Simulation summary

Calculations on Ta2RuFe [#123] with DFT (LDA) yield an electronic density of states near the Fermi level (within about 0.2 eV) of 0.749 states/eV per atom, a mean Fermi velocity ⟨vF⟩ of 3.603 10⁵ m/s, a spin polarisation in the vicinity of the Fermi level of 35.50 % and a largest local spin magnetic moment μ_spin of 1.289 μ_B.
With DFT (PBE), we obtain for Co5Pd3 [P-6m2] (-0.5% uniaxial strain along [0001]) a lattice parameter along the a axis of 2.643 Å, a c-axis lattice parameter of 16.80 Å, a mass per unit volume of 10.03 g cm⁻³, a ⟨dNN⟩ of 2.519 Å, a minimum distance from Co to its nearest neighbors of 2.451 Å and a longest Co bond length in the first coordination shell of 2.643 Å.
With HSE06@PBE, we obtain for K2Se [#225] (in the K2Te lattice) a calculated Eg (direct) of 2.525 eV.
With HSE06@PBE, we obtain for CSnO4 [#4] a calculated band gap Eg of 3.32 eV.